{"compound": "4H-SiC", "system": "(Nᵢ–Cl_C) defect complex, 4H polytype, charge -1, spin 1/2, on the hexagonal site of C, about Cs symmetry, nucleus: C with 4 Si at 1.88 to 1.89 Å, 3.54 Å from the atom with the most spin, mean of 2 alike", "method": "PBEsol on HSE06 geometries", "isotropic ¹³C hyperfine coupling constant [MHz]": 29.9, "axial component b of the carbon-13 hyperfine tensor (A∥ = a + 2b) [MHz]": 0.19, "Voronoi spin population of the atom [electrons]": 0.006}